Ta4AlGe (space group I422, No. 97), (100) facet, 6.2 Å thick
functional: r2SCAN+D3(BJ)
surface energy γ: 3.36 J m-2

Pd2Si (space group P4/nmm), (100) surface, 3.7 Å film
functional: r²SCAN
surface energy γ: 1.29 J m-2

BaMg2PtAu (space group I4mm, No. 107), (100) facet, 4.4 Å thick
functional: HSEsol
remark: doubtful: it includes the strain energy of another functional's geometry
surface energy γ: 0.84 J m-2

Ti3V2N4 (space group C2/m, No. 12), (001) facet, 18.6 Å thick
functional: PET-OMAD-S (machine-learned potential)
surface energy γ: 2.21 J m-2

CoNi4Cu5 (space group C2/m, No. 12), (100) facet, 18.6 Å thick
functional: MACE-MPA-0 (machine-learned potential)
surface energy γ: 1.90 J m-2

RhCuSe4 (space group P2/m), (100) surface, 14.4 Å film
functional: r²SCAN
surface energy γ: 0.47 J m-2

Ni5Cu4 (space group I4/mmm, No. 139), (001) facet, 7.0 Å thick
functional: r²SCAN
surface energy γ: 2.14 J m-2

Cs2CdGeTe4 (space group I-42m, No. 121), (100) facet, 13.5 Å thick
functional: HISS+SOC
remark: doubtful: it includes the strain energy of another functional's geometry
surface energy γ: 0.16 J m-2

LaY4Al5 (space group P4/mmm, No. 123), (101) facet, 10.6 Å thick
functional: r²SCAN
surface energy γ: 1.36 J m-2

TaVCrC2 (space group R3m, No. 160), (11-20) facet, 8.9 Å thick
functional: r²SCAN
remark: doubtful
surface energy γ: 2.98 J m-2

Sn2Ge3Se4Te (space group Cm), (010) surface, 4.1 Å film
functional: r²SCAN
surface energy γ: 0.19 J m-2

Pd8Zn2As (space group Immm, No. 71), (001) facet, 19.7 Å thick
functional: GGA-PBEsol
surface energy γ: 1.54 J m-2

Y3MnAl3Ge2 (space group P-62m), (10-10) surface, 17.9 Å film
functional: MS0
remark: not the ground state; doubtful: it includes the strain energy of another functional's geometry
surface energy γ: 1.23 J m-2

SrNi2Si2N (space group I4/mmm, No. 139), (100) facet, 5.7 Å thick
functional: HSE
remark: doubtful: it includes the strain energy of another functional's geometry
surface energy γ: 1.43 J m-2

Ti2RhSi2 (space group P4/mbm), (100) surface, 12.2 Å film
functional: GGA-PBEsol
surface energy γ: 2.47 J m-2

Y5Bi4Se (space group I4/m), (110) surface, 13.7 Å film
functional: LDA
remark: doubtful: it includes the strain energy of another functional's geometry
surface energy γ: 1.00 J m-2

Ag2Cu3Al8 (space group Cmmm, No. 65), (110) facet, 6.8 Å thick
functional: MACE-MPA-0 (machine-learned potential)
surface energy γ: 0.86 J m-2

CaIn2Ir4Ge4 (space group I-42m, No. 121), (100) facet, 10.3 Å thick
functional: r²SCAN
surface energy γ: 1.96 J m-2

ScZrSnC (space group P-6m2, No. 187), (11-20) facet, 5.0 Å thick
functional: LDA
remark: doubtful: it includes the strain energy of another functional's geometry
surface energy γ: 2.06 J m-2

Sc6AsS5 (space group C2/m), (010) surface, 16.5 Å film
functional: rev-vdW-DF2
remark: doubtful: it includes the strain energy of another functional's geometry
surface energy γ: 1.25 J m-2

Sc2As (space group P4/nmm, No. 129), (100) facet, 11.8 Å thick
functional: GGA-PBEsol
surface energy γ: 1.34 J m-2

Ag4SiO4 (space group P42/n, No. 86), (001) facet, 7.0 Å thick
functional: SevenNet-l3i5 (machine-learned potential)
surface energy γ: 0.57 J m-2

Ru5Ir4 (space group I4/mmm, No. 139), (100) facet, 4.0 Å thick
functional: r²SCAN
surface energy γ: 3.06 J m-2

LaMn2GeSi (space group I4mm, No. 107), (100) facet, 4.0 Å thick
functional: GGA-PBEsol
surface energy γ: 1.81 J m-2